r2SCAN run on GaInMgO4 (Imma) finished: magnitude of the In quadrupole coupling constant = 53.0 MHz, In NQR frequency ν_NQR (highest line) = 8.11 MHz, gallium electric field gradient (Vzz) = -1.74 ×10²¹ V/m², ηQ(Ga) = 0.86, magnitude of the Ga quadrupole coupling constant = 7.18 MHz, Ga NQR frequency ν_NQR (highest line) = 4.00 MHz